First-principles data

DFT-r2SCAN run on PtCsTeO6 (P312, #149) finished: shortest Te–O distance = 1.95 Å, shortest Pt–O distance = 1.98 Å, shortest Cs–O distance = 3.06 Å